Computed values

HSE03 run on (001)-oriented CaPdAs2 surface in Cmcm, 4.6 Å film (remark: doubtful: it includes the strain energy of another functional's geometry) finished: surface energy σ = 0.54 J/m2